DFT results

ZrCrSi2 in Immm
functional: r2SCAN
mean Bader basin volume V_Bader of Zr: 13.6 Å3
mean Bader basin volume V_Bader of Cr: 11.6 Å3
mean Bader basin volume V_Bader of Si: 17.5 Å3

CsGa(SO4)2 in P-3
functional: r2SCAN
me* in the ab plane: 0.63 m₀
me* along c: 0.71 m₀